Calculated properties

| crystal | symmetry | system | functional | remark | result |
|---|---|---|---|---|---|
| 4H-SiC | P63mc | Mg on Si's site next to Si on C's site, 4H polytype, charge +3, spin 1/2, on the quasi-cubic site of C and the quasi-cubic site of Si, about Cs symmetry, nucleus: Si with 3 C at 1.86 to 1.89 Å, 3.25 Å from the atom with the most spin | HSE | the isotropic part lacks core polarization | principal ²⁹Si hyperfine value (smallest in size) 31.4 MHz; principal ²⁹Si hyperfine value (middle in size) 31.6 MHz; principal ²⁹Si hyperfine value (largest in size) 54.7 MHz |
| free-standing (01-11) film of 6 cation layers cut from hexagonal (P-3m1) La2O3 | - | 2×1 slab with NH3 adsorbed on both sides, 3 per 55 Å² on each, indexed to a 3.9 × 3.9 × 6.1 Å cell | r²SCAN+rVV10 | not checked against measurements; some molecules are loosely bound and turn easily; sensitive to the arrangement of H; the k-mesh can miss a band edge | ionisation energy (mean of both faces) 4.23 eV; electron affinity (mean of both faces) 0.71 eV; computed band gap (counting any surface states) 3.52 eV |
| the reaction Co(CO)3(NO)* → Co(CO)2(NO)* + CO* on Si-terminated CoSi2(111) precovered with 3.6 CO per nm² | - | 1.12 nm² cell | r²SCAN+rVV10//rev-vdW-DF2 | the same calculation in rev-vdW-DF2 missed its lab check on clean surfaces' barriers | activation barrier from the adsorbed reactant 0.63 eV |
| Al diffusion along the bcc-Mo Σ13 (431)[-111] symmetrical tilt grain boundary | - | - | r²SCAN | this method missed its lab check | migration barrier of the pair of substitutional Al and a vacancy on Mo sites (along [-111]) 1.01 eV; migration barrier of the pair of substitutional Al and a vacancy on Mo sites (along [2-57]) 1.32 eV; migration barrier of the Al interstitial or interstitialcy (along [-111]) 0.90 eV; migration barrier of the Al interstitial or interstitialcy (along [2-57]) 1.65 eV |
| an O vacancy near the interface of SiO2 on Si(111) | - | 4.5 Å into the amorphous SiO2 from interface 1, at a site bonded to 2 Si, Fermi level at the VBM of Si, against O2 molecules | r²SCAN | one site in one model; not checked against measurements | formation energy (charge +2) 8.58 eV; formation energy (charge +1) 7.61 eV; formation energy (charge 0) 5.52 eV |
| ferroelectric LiTaO3 | - | interstitial P atom, μi = μi(pure element) for every species | HSE | a lower state may be missing; an unsure finite-size correction; not checked against measurements | formation energy with Fermi level in mid gap -1.55 eV |
| (110) VAl3 surface | I4/mmm | D0₂₂ structure, 15.9 Å slab relaxed in the 1×1 surface cell, cleaved between planes 1.32 Å apart, one face terminated by Al alone and the other by V and Al, outermost Al atom on the V+Al face | r²SCAN | r2SCAN probably overstates the clean faces' magnetism | outward displacement from the bulk site 0.16 Å; lateral displacement from the bulk site 0.00 Å; Bader charge -0.03 e; shortest Al-V distance 2.657 Å; atomic magnetic moment 0.04 μB |
| IrAl | Pm-3m | interstitial Ar diffusion | r²SCAN | not checked against measurements; the real crystal is probably full of vacancies, unlike this ideal one; the small cell strains the interstitial, raising its energy; the small cell strains the saddle, raising its energy | migration barrier for diffusion in three dimensions (without zero-point energy) 0.45 eV; migration barrier for diffusion in three dimensions (with zero-point energy) 0.43 eV |